Calculated properties

Cu (Fm-3m, No. 225), (100) cleavage with Mo replacing Cu atoms at the fracture plane, 3.92 Mo atoms/nm² (1 per 4 primitive surface cells), charge-neutral supercell, cleaved between atomic layers 1.79 Å apart by RPBE on rescaled r2SCAN geometries (remark: the same calculation in r2SCAN missed its lab check) -> change in the relaxed work of separation per Mo atom (its segregation energy from the crystal to the new surface, negative if it embrittles) 0.62 eV, relative change in the relaxed work of separation (from the pure crystal's) 14.8 %